First-principles data

[MACE-MPA-0 (machine-learned potential)] orthorhombic As1 Ni1 Sb1 (No. 31), (100) surface, film 9.3 angstroms in thickness: surface formation energy = 0.88 J m-2
[GGA-PBEsol] rhombohedral ordered Ga0.8Al0.2P0.2Sb0.8 (No. 160), Si_Ga defect (site 3 of 4), substituted fraction x = 1/12 (remark: doubtful: it relaxed to a cell whose proportions differ from the given one's by over 8%): DOS near E_F (about ±0.4 eV) = 0.185 states/eV per atom
[vdW-DF-C09] CoPt2Cu (I4/mmm), (100) surface, 7.6 Å film: WF = 5.08 eV
[PET-MAD-S 1.6 (machine-learned potential)] Mg3Zn2CdSe3Te3 (Cm): incompressibility = 46 GPa
[r²SCAN] ThPbI6 (P-31c): unit cell dimension a = 7.744 Å, c = 14.27 Å
[LDA] triclinic niobium telluride Nb3Te5 (No. 1), neutral V_Te defect (site 7 of 10), supercell of 32 atoms, under tellurium-rich conditions (remark: doubtful: it includes the strain energy of another functional's geometry): energy of formation = 3.25 eV
[rVV10] monoclinic hafnium tin selenide Hf2SnSe6 (No. 12), nanosheet, 1 monolayer: formation energy = -0.83 eV/atom
[GGA-PBEsol] Al4P2AsSb (P3m1): incompressibility = 72 GPa
[PET-OMat-S (machine-learned potential)] triclinic ordered In0.75Al0.25As0.5Sb0.5 (No. 1), neutral V_As defect (next to 2 Al and 2 In), 32-atom cell, μ_i = μ_i(pure element): energy of formation = 2.44 eV
[r²SCAN] rhombohedral Au-Cu compound Au6Cu7 (No. 166), (10-11) surface, film 8.4 angstroms in thickness: surface formation energy = 1.18 J m-2
[SOGGA] monoclinic Mg-La-In compound Mg2La8In (No. 12), (001) surface, film 7.6 angstroms in thickness (remark: doubtful: it includes the strain energy of another functional's geometry): surface formation energy = 0.97 J m-2
[BLYP] Sr2Au (Pnnm), (001) surface, 4.5 Å film (remark: doubtful: it includes the strain energy of another functional's geometry): surface formation energy = 0.37 J m-2
[MACE-MPA-0 (machine-learned potential)] rhombohedral ordered Cd0.6Zn0.4Se0.2Te0.8 (No. 160), neutral V_Zn defect (site 1 of 2), 40-atom cell, μ_i = μ_i(pure element): energy of formation = 1.48 eV
[HSE06] Ti-Zn-Bi compound TiZnBi, (001) slab, thickness ≈ 14 Å, indexed as {001} in the underlying tetragonal cell, Sb substituted for the outermost Bi: DOS near E_F (about ±0.2 eV) = 0.450 states/eV per atom
[r²SCAN+SOC] monoclinic magnesium gallium germanide Mg2GaGe (No. 11), (010) surface, film 7.9 angstroms in thickness: DOS near E_F (about ±0.2 eV) = 0.395 states/eV per atom
[r²SCAN] orthorhombic Mg-Cd-Y-Cu compound Mg2CdY3Cu3 (No. 38): incompressibility = 68 GPa
[GGA-PBEsol] cubic Mg-Ag-Cu compound MgAg2Cu (No. 225), (110) surface, film 4.4 angstroms in thickness: surface formation energy = 1.07 J m-2
[r²SCAN] reidite (ZrSiO4) (No. 88), Br_O defect, substituted fraction x = 1/16: net spin magnetisation per cell = 1 μB, maximum local spin moment = 0.395 μB
[MACE-MPA-0 (machine-learned potential)] orthorhombic Fe-Ni-Pt-In compound FeNi5Pt8In2 (No. 69): incompressibility = 189 GPa
[MVS] tetragonal vanadium nitride VN (No. 109), (110) surface, film 7.5 angstroms in thickness: VBM depth below vacuum = 3.03 eV
[GGA-PBEsol] orthorhombic ordered Ba5As0.5P2.5 (No. 38): formation energy = -0.95 eV/atom
[r²SCAN] InMnF3 (Ama2), (010) surface, 13.5 Å film (remark: not the ground state): calculated band gap = 2.39 eV
[r²SCAN] orthorhombic Sc-Au-Ga compound ScAuGa (No. 62): calculated band gap = 0.00 eV
[optB88-vdW] HfZrS2Se2 (C2/m), sheet, 5 layers: VBM depth below vacuum = 6.16 eV
[rVV10] rhombohedral silver rhodium chloride Ag2RhCl6 (No. 148), nanosheet, 1 monolayer: formation energy = -0.61 eV/atom
[HSE06] BaMg2AgZn (I4mm), Cd substituting for Ag, 1 in 9: DOS near E_F (about ±0.4 eV) = 0.581 states/eV per atom
[HSE06] Sn4Se4S (Cm): calculated band gap = 0.00 eV
[r²SCAN] orthorhombic francium nickel sulfide Fr2Ni3S4 (No. 69) (remark: doubtful): hole conductivity effective mass (directional harmonic mean) = 2.232 m0
[r²SCAN+D3(BJ)] monoclinic yttrium gallium oxide YGaO3 (No. 15), neutral Ga_Y defect (site 1 of 2), 40-atom cell, μ_i = μ_i(pure element): energy of formation = 4.93 eV
[LDA] tetragonal magnesium gold gallium selenide Mg2AuGaSe4 (No. 121), (100) surface, film 14.8 angstroms in thickness: conduction band minimum below the vacuum level = 5.06 eV
[r²SCAN] tetragonal Ba2 Br1 Cu1 I1 O2 (No. 107): D_calc = 5.654 g/cm3, avg. NN distance r_NN = 2.633 Å, average distance from I to its 5 nearest neighbors = 3.526 Å
[vdW-DF2] rhombohedral scandium iron germanide ScFe6Ge4 (No. 166) (remark: not the ground state; doubtful: it includes the strain energy of another functional's geometry): formation energy = -0.04 eV/atom